Calculated properties

- H4MnO2BrCl [Cm, no. 8]: MS2 (remark: doubtful) harmonic average of the effective mass of holes over crystal directions 1.899 m0